Q: What does r²SCAN with semicore states give for an O atom (bonded to 1 In, 1 Ga and 1 Zn at 1.84 to 2.19 Å) in amorphous InGaZnO4 generated with a cooling rate of 3 K/ps (quenched structure 1, no defects) (remark: such values missed their lab check; a learned potential made the glass)?
A: The NQCC C_Q for ¹⁷O is -2.48 MHz.